Simulation summary

With HSE06 on r²SCAN geometries, we obtain for Zn_i at the As core of the vacancy-type Frank partial in GaAs (gallium arsenide) [F-43m, no. 216] (Burgers vector b = 1/3⟨111⟩, dislocation line ∥ ⟨110⟩, stacking fault plane (111), most stable core found, defect spacing along the line 16.0 Å) (remark: not checked against measurements) a thermodynamically stable defect charge state at the core, midgap Fermi level of 0.00 e, an equilibrium charge state q in the bulk for EF = E_VBM + Eg/2 of 2 e, a charge transition level ε(+2/0) at the dislocation core, relative to the bulk VBM of 0.53 eV, a charge transition level ε(0/-2) at the dislocation core, relative to the bulk VBM of 0.99 eV and a bulk defect level (+2/0) above Ev of 0.78 eV.